Calculated properties

Q: What does r²SCAN+rVV10 give for the band of the skeletal bend at O bonded to Al, C and Ga (mixed with the Al-O stretch of O bonded to Al, C and Ga; one mode per cell) at the reacting site before the step O-AlMe(OiPr)* + H2O → O-Al(OH)(OiPr)* + CH4 (earlier: AlMe2(OiPr) monomer binds at O-H and loses Me as CH4) on amorphous InGaZnO₄ with 6.9 OH/nm² (1.2 nm² cell) (remark: one small patch, and a learned potential made the glass)?
A: The share of the named motion in the band is 22 %.

Task: estimate the rev-vdW-DF2 result for Ir(cyclo[CCHCHCHCH]) adsorbed on Si-terminated IrSi(011) (axes b < a < c) precovered with 15.3 Si per nm² (1.57 nm² cell) (remark: this method missed its lab check on clean surfaces; an adsorbed state may be short-lived; the layer is metastable).
Answer: formation energy (against Ir(s), CH4(g) and H2(g)) 4.51 eV and change in adsorption energy from the clean surface (positive if weaker) -1.10 eV

Task: estimate the transition-state theory on PBEsol with r²SCAN+rVV10's prefactor result for one adsorbed Ga atom on an Cu(100) substrate (remark: the same calculation in r2SCAN+rVV10 missed its lab check on barriers).
Answer: rate per path of hopping in the easiest direction (25 °C) 92000 s⁻¹, rate per path of hopping in the easiest direction (100 °C) 3.2e+06 s⁻¹, rate per path of hopping in the easiest direction (250 °C) 1.8e+08 s⁻¹ and rate per path of hopping in the easiest direction (400 °C) 1.7e+09 s⁻¹

Q: What does HSE06 give for Ca on La's site next to Ca on La's site in rhombohedral LaAlO3 (R-3c) (in its lowest form at each charge) (remark: not checked against measurements)?
A: The transition level above valence band (0/-1) is 0.73 eV.